Simulation summary

- dissociation step *MoO(C6H6) → *MoO + *C6H6 on the (111) facet of Mo: RPBE//rev-vdW-DF2 (remark: no saddle, as the path falls straight to the products) top of the proposed energy profile, referenced to the adsorbed reactant 0.64 eV